compound & space group & case & theory & result \\
\hline
Nb3Ti5C8 & R3m & - & MVS & electronic density of states near the Fermi level (within about 0.4 eV) 0.245 states/eV per atom \\
MgTi$_2$C & R3m & P dopant on a C site (P$_\text{C}$), 1 out of 7 & r²SCAN & electronic density of states near the Fermi level (within about 0.4 eV) 0.667 states/eV per atom \\
SrY$_4$Se$_5$ & R-3m & Lu dopant on an Y site (Lu$_\text{Y}$) (site 2 of 2), 6.25% Lu doping & r²SCAN & electronic density of states near the Fermi level (within about 0.4 eV) 0.402 states/eV per atom \\
TiMo$_6$Co & C2/m & neutral Ti on the Mo site (Ti$_\text{Mo}$) (next to 3 Co, 10 Mo and 1 Ti), calculated in a cell of 24 atoms & GGA-PBEsol & electronic density of states near the Fermi level (within about 0.4 eV) 0.893 states/eV per atom; degree of spin polarisation around E$_F$ 0.01 %; net spin magnetisation per cell 4.668 Bohr magnetons; maximum atom-resolved spin moment 1.294 Bohr magnetons \\
Mo2Re2S5Te3 & Pm & - & vdW-DF2 & electronic density of states near the Fermi level (within about 0.4 eV) 0.427 states/eV per atom \\
Nb3Ru5B2 & P4/mbm & neutral Nb vacancy (8-fold site), 40-atom cell & BEEF-vdW & electronic density of states near the Fermi level (within about 0.4 eV) 0.469 states/eV per atom \\
CdSn$_3$Se$_4$ & P4/mmm & Bi dopant on a Sn site (Bi$_\text{Sn}$) (site 2 of 2), 1 out of 12 & r²SCAN & electronic density of states near the Fermi level (within about 0.4 eV) 0.175 states/eV per atom \\
ordered Hf$_{0.75}$Ti$_{0.25}$Al$_2$ & R3m & - & TM & electronic density of states near the Fermi level (within about 0.4 eV) 0.406 states/eV per atom \\
Ti$_4$P$_3$ & I-43d & neutral native P interstitial (P$_\text{i}$), calculated in a cell of 28 atoms & GGA-PBEsol & electronic density of states near the Fermi level (within about 0.4 eV) 0.657 states/eV per atom \\
TaNb$_6$Ru$_7$ & P-1 & - & BEEF-vdW & electronic density of states near the Fermi level (within about 0.4 eV) 0.580 states/eV per atom \\
ScAuGa & P31m & Ni substituting for Au (next to 6 Ga and 3 Sc), 1 in 9 & r²SCAN & electronic density of states near the Fermi level (within about 0.4 eV) 0.299 states/eV per atom \\
YIn$_3$Te$_4$ & R-3m & neutral native In interstitial (In$_\text{i}$), calculated in a cell of 32 atoms & GGA-PBEsol & electronic density of states near the Fermi level (within about 0.4 eV) 0.343 states/eV per atom \\
Mn$_6$BGe$_2$ & P-62m & neutral Mn-site vacancy (V$_\text{Mn}$) (14-fold site), calculated in a cell of 27 atoms & HSE & electronic density of states near the Fermi level (within about 0.4 eV) 0.333 states/eV per atom; degree of spin polarisation around E$_F$ -34.46 %; net spin magnetisation per cell 57.88 Bohr magnetons; maximum atom-resolved spin moment 3.850 Bohr magnetons \\
TiNi$_{12}$ & I4/mmm & - & GGA-PBEsol & electronic density of states near the Fermi level (within about 0.4 eV) 1.598 states/eV per atom; degree of spin polarisation around E$_F$ -38.86 %; maximum atom-resolved spin moment 0.478 Bohr magnetons \\
TiNi$_4$Cu & F-43m & neutral Cu-site vacancy (V$_\text{Cu}$), calculated in a cell of 24 atoms & r²SCAN & electronic density of states near the Fermi level (within about 0.4 eV) 0.753 states/eV per atom \\
SrPd$_2$InSi & P4/nmm & - & LDA & electronic density of states near the Fermi level (within about 0.4 eV) 0.531 states/eV per atom \\